Crystal	Space group	Functional	Remark	E_form [eV/atom]	measured
lanthanum chromium selenide (LaCrSe3)	Pnma, No. 62	PBEsol	-	-1.3	-
RbKOsO2F4	Cm	HSE06	-	-2.0	-
yttrium manganese gallium boride (Y2Mn2Ga2B)	C2/m, No. 12	r2SCAN+rVV10	-	-0.3	-
LaRuIn intermetallic	P-62m, No. 189	r2SCAN+SOC	doubtful: it includes the strain energy of another functional's geometry	-0.4	-
B5PAs3Sb	R3m, No. 160	r2SCAN+D3(BJ)-ATM	doubtful: it includes the strain energy of another functional's geometry	0.0	-
ordered W2MoZr0.5Ti0.5S8	Amm2, No. 38	PET-OMAD-S (machine-learned potential)	doubtful: it includes the strain energy of another functional's geometry	-1.0	-
potassium gold chloride (KAuCl2)	C2/m, No. 12	WC	doubtful: it includes the strain energy of another functional's geometry	-1.1	-
zirconium platinum germanide (ZrPtGe)	Pnma, No. 62	r2SCAN+SOC	-	-1.1	-
sodium chromium selenide (NaCrSe2)	R3m, No. 160	rMS-RPBEl	doubtful: it includes the strain energy of another functional's geometry	-0.9	-
ScIr2Ga4 intermetallic	R-3m, No. 166	r2SCAN+D3(BJ)+SOC	-	-0.7	-
Y3Pd2Sn3 intermetallic	P-62m, No. 189	MACE-MPA-0 (machine-learned potential)	-	-0.8	-
Ga8P2As4BiSb	I-42m, No. 121	PBEsol	-	-0.2	-
Sn3S4Se2	R3, No. 146	LDA	doubtful: it includes the strain energy of another functional's geometry	-0.4	-
CrIn2Se2S2	Imma, No. 74	PET-OMat-S (machine-learned potential)	-	-0.5	-
V2Se3	C2/m	rVV10	-	-0.6	-
aluminum oxide (Al2O3)	C2/c, No. 15	LAK	doubtful: it includes the strain energy of another functional's geometry	-3.2	Al2O3 (phase not stated): formation enthalpy -1676 kJ/mol (298.15 K)
ordered Mg0.4Hg0.2Zn0.4Te	Imm2, No. 44	SOGGA	doubtful: it includes the strain energy of another functional's geometry	-0.4	-
ordered Hf0.5Ti0.5Ag	P4mm, No. 99	r²SCAN	-	-0.1	-
beta-Sr2SiO4	P2_1/c, No. 14	r2SCAN+D3(BJ)	-	-3.4	formation enthalpy -2329 kJ/mol (monoclinic)
TiAlBr5Cl	P1, No. 1	r²SCAN	-	-1.4	-
titanium antimonide (Ti3Sb)	Pm-3m, No. 221	r²SCAN	doubtful: it includes the strain energy of another functional's geometry	-0.4	-
Mg3Sc4Al	P4/mmm	LDA	doubtful: it includes the strain energy of another functional's geometry	-0.1	-
silver manganese selenide (AgMnSe2)	R3m, No. 160	PET-OMat-S (machine-learned potential)	not the ground state	-0.3	-
MoWIn2O8	P-1	PBEsol	doubtful	-1.9	-